Calculated properties

| compound | symmetry | system | functional | result |
|---|---|---|---|---|
| cubic double perovskite AlNbO6Sr2 | - | Ir dopant on an Al site (Ir_Al), 1/4 substitution | r2SCAN | a-axis lattice constant 7.835 Å; average distance from the dopant site to its 6 nearest neighbors 1.993 Å; relative change in volume per atom 1.832 % |
| AuNaPbSe2 | P-1 | Tl dopant on a Pb site (Tl_Pb), 1/6 substitution | HSE06 | calculated maximum gap around the Fermi energy 1.119 eV; calculated E_gap (HOMO-LUMO) 0.000 eV |
| (10-10)-oriented CoF6Sn surface | R-3 | 6.0 Å thick film | HSE12 | electron affinity 4.8 eV |
| D022 Pd3Ta | I4/mmm | Cd dopant on a Ta site (Cd_Ta), 1/9 substitution | r²SCAN+rVV10 | mean density of states in a window of roughly ±0.4 eV centred on EF 0.397 states/eV per atom |
| cubic F6Rb2Ti | - | O dopant on a F site (O_F), 1/24 substitution | PBEsol | total magnetization of the cell 1 Bohr magnetons; largest single-site spin moment (m_max) 0.773 Bohr magnetons |
| ZrTa5Mo6 | Immm | (001) surface, 20.4 Å film | r2SCAN | ⟨dNN⟩ 2.757 Å; slab thickness d between the centres of the outermost atoms 18.29 Å; shortest interatomic distance 2.700 Å |
| (10-11)-oriented Al3Mg3Zn surface | P63/m | 7.7 Å thick film | HSE06 | calculated VBM–CBM gap 0.0 eV |
| Au4Ta | I4/m | - | PBEsol | volume 17 Å3/atom |
| PtNi12Sb3 | P4/mmm | - | MACE-MPA-0 (machine-learned potential) | elastic tensor component C44 83.30 GPa; Hill-averaged Poisson ratio 0.321 |
| IrOSc3 | Cmcm | Se dopant on an O site (Se_O), 1/6 substitution | HSE06 | ΔE_sub 4.2 eV |
| F3OV | P21/c | two-dimensional crystal, number of layers: 1 | HSE06+D3(BJ) | E_vac − E_VBM 11.3 eV |
| I2Mg | R-3m | two-dimensional crystal, layer count 3 | r²SCAN+rVV10 | E_vac − E_VBM 6.7 eV |
| MoRh4 | I4/mmm | - | vdW-DF-cx | mean density of states in a window of roughly ±0.4 eV centred on EF 1.149 states/eV per atom |
| scheelite-type GeO4U | - | - | MVS | largest single-site spin moment (m_max) 2.000 Bohr magnetons |
| Sr3Ga3Si2SbO14 | P321 | In substituting for Ga, 1 in 6 | HSE06 | calculated maximum gap around the Fermi energy 5.290 eV; calculated E_gap (HOMO-LUMO) 5.290 eV |
| La4YSe5 | I4/mmm | (110) surface, 11.9 Å film | LDA | workfunction 2.9 eV |